When a sheet of GaAlS3 is calculated with mTASK, the electron affinity χ is 2.78 eV.
When the CuSScSe₂Sr(110) surface (Cmcm) (3.7 Å film) is calculated with PBEsol, the electron affinity χ is 3.81 eV.
When the tetragonal AgO₃Ta(100) surface (5.5 Å film) is calculated with r2SCAN, the electron affinity χ is 3.49 eV.
When the AuI₄K(001) surface (P2₁/c) (6.8 Å film) is calculated with HSE06, the electron affinity χ is 4.69 eV.
When the (11-20) surface of RbLi2BiCl6 (R-3) (9.9 Å film) is calculated with EV93 (remark: doubtful: the cell's symmetry or starting geometry may have kept it from a lower structure), the electron affinity χ is 3.25 eV.
When the AsGaInN(110) surface (Pmc2₁) (6.6 Å film) is calculated with PBEsol, the electron affinity χ is 4.24 eV.
When a (010)-oriented film of Hg₃S₄Zn (about 8 Å thick (on the ordered crystal's own axes), with Se for the outermost S) is calculated with HSE06, the electron affinity χ is 4.19 eV.
When Sn-site Ga (Ga_Sn) in a sheet of F₈HfSn₂ (1 in 8) is calculated with PBEsol (remark: doubtful), the electron affinity χ is 3.93 eV.
When a sheet of Sb4STe5 is calculated with r2SCAN (remark: doubtful), the electron affinity χ is 4.20 eV.
We ran AM05 on the LiNa₂PSe₄(100) surface (I-4) (7.1 Å film) and found that its electron affinity χ is 3.36 eV.
When the (010) surface of Cu2GeS3 (Imm2) (11.0 Å film) is calculated with r2SCAN, the electron affinity χ is 4.68 eV.
When the HfO₄W(110) surface (I4₁md) (9.6 Å film) is calculated with MS-PBEl, the electron affinity χ is 4.00 eV.